## CsSbO2 (space group Pma2)
r²SCAN+rVV10 results
cell volume per atom: 24.1 Å³/atom

## Li2PdBi (space group F-43m)
r2SCAN meta-GGA results
cell volume per atom: 17.3 Å³/atom

## Pd4ZnAl3 (space group R-3m), wavelength: 633, thickness: 10
DFT (PBEsol) results
smallest principal value of ħω_p: 7.35 eV
reflectivity at 633 nm: 79 %
localised surface plasmon Q factor (−ε1/ε2) for 633 nm light: 2.61
color coordinate L*: 78
redness (a*): 14
CIELAB yellow-blue coordinate b*: 38

## SrHg3 (space group P63/mmc)
r²SCAN, from the optical spectrum results
plasma frequency of the conduction electrons: 5.32 eV

## Ba2CuScO4 (space group P4/mmm)
r2SCAN meta-GGA results
electronic part of the relative permittivity (εel): 4.44
lowest optical phonon frequency: 79 cm-1
highest Γ-point phonon frequency including LO–TO splitting: 728 cm-1

## La3Th (space group P4/mmm)
r²SCAN+rVV10 results
magnetic moment per atom: 0.00 μ_B/atom

## Ba5Hf3Sb2O15 (space group Cmcm)
r2SCAN meta-GGA results
magnetic moment per atom: 0.00 μ_B/atom

## half-Heusler ZrIrSb
r2SCAN meta-GGA results
thermal pressure coefficient at 300 K (r2SCAN): 3.14 MPa/K
absolute value of the mean linear CTE at 300 K from r2SCAN: 6.5 ppm/°C

## TlAlO2 (space group I-42d)
r2SCAN meta-GGA results
enthalpy of formation: -2.31 eV atom⁻¹

## RbInP2Se6 (space group P312)
HSE06 hybrid DFT results
cell volume per atom: 33.0 Å³/atom

## Li2IrSi (space group F-43m)
a sum over the Fermi surface (r²SCAN on HSE06's structure, without spin-orbit coupling) results
mean plasma energy ħω_p: 7.42 eV
min. plasma freq. over all directions: 7.42 eV
largest plasma energy ħω_p along any direction: 7.42 eV
rms Fermi velocity: 9.04 10⁵ m/s
ρλ product: 8.3 10⁻¹⁶ Ω m²
ρλ figure of merit along the optimum axis: 8.3 10⁻¹⁶ Ω m²

## BaLa2S4 (space group I-42d)
HSE06 hybrid DFT results
calculated E_gap: 3.04 eV

## copper germanium telluride (Cu2GeTe3) (space group Imm2)
rev-vdW-DF2 results
magnetic moment per atom: 0.00 μ_B/atom

## Ca4MgSi2N6 (space group C2/m)
r2SCAN meta-GGA results
energy above the lowest-energy combination of other phases: -6 meV atom⁻¹

## potassium cyanamide (K2CN2) (space group C2/m)
r2SCAN meta-GGA results
static εr: 6.4

## La5LuF18 (space group P1)
DFT (PBEsol) results
cell volume per atom: 13.0 Å³/atom